ScO$_{2}$ (010) surface (C2/m), slab thickness = 8.4 Å / HSE / surface energy per unit area: 1.48 J m-2
WP2 (Cmc21), (100) surface, 7.9 Å film / r2SCAN+SOC (remark: doubtful: it includes the strain energy of another functional's geometry) / surface energy per unit area: 2.56 J m-2
Fe$_{2}$Co$_{5}$Ge (100) surface (Pbam), slab thickness = 4.9 Å / r²SCAN / surface energy per unit area: 2.13 J m-2
Sr$_{2}$SiF$_{8}$ (001) surface (C2/m), slab thickness = 4.4 Å / PET-MAD-S 1.6 (machine-learned potential) / surface energy per unit area: 0.40 J m-2
ZrCo$_{2}$Ni$_{4}$ (101) surface (I4/mmm), slab thickness = 3.7 Å / HISS (remark: doubtful: it includes the strain energy of another functional's geometry) / surface energy per unit area: 1.66 J m-2
YAgAl (11-20) surface (P-6m2), slab thickness = 6.9 Å / MACE-MPA-0 (machine-learned potential) (remark: doubtful: the cells may differ in a second way, such as a distortion that only some of them made, so their differences needn't come from the stated change) / surface energy per unit area: 1.07 J m-2
LaAuZn$_{2}$Si (010) surface (Imm2), slab thickness = 12.7 Å / GGA-PBEsol / surface energy per unit area: 1.29 J m-2
Ba2As (I4/mmm), (100) surface, 4.9 Å film / HSE (remark: doubtful: it includes the strain energy of another functional's geometry) / surface energy per unit area: 0.16 J m-2